Simulation summary

Compound; System; Theory; Remark; Local magnetic moment on the Si atom in charge state +5, within its PAW sphere [μB]; Local magnetic moment on the Si atom in charge state +3, within its PAW sphere [μB]
cubic La₂O₃; substitutional Si impurity at the O site; r2SCAN meta-GGA; this charge state isn't settled; 0.00; 0.01